First-principles data

formula	space group	method	result
Hf12Ti35Re	Amm2	DFT-r2SCAN	magnetic moment per atom 0.00 μB per atom
PdCu4AgAu6	Pmmm	DFT-r2SCAN	calculated band-gap energy 0.00 eV